Calculated properties

Cs3Ta8Te4Se6S6 in P-6m2; DFT-r2SCAN; atomic volume 28.6 Å^3/atom
wurtzite-derived beryllium silicon nitride, (100) slab; DFT-r2SCAN; surface energy γ 2.60 J/m²
Cu₂BaO₄ in Imma, #74; r2SCAN+U; net magnetization 0.00 μB per atom
PbSiF6 in R-3m; r2SCAN+rVV10; calculated smallest valence-to-conduction band separation at the same k-point 6.94 eV
PbW₂ in I4/mmm, #139; DFT-r2SCAN; E_f 0.38 eV atom⁻¹
Al₄RuCo₃ in R3̄m, #166; DFT-r2SCAN; mean formation energy of a set of vacancies 1.84 eV
Bi₂Ca₂O₇ in P3₁21, #152; G0W0 with spin-orbit coupling; calculated band gap 2.02 eV
Zn3Ga4Al3Ge3N13 in P63; DFT-r2SCAN; net magnetization 0.00 μB per atom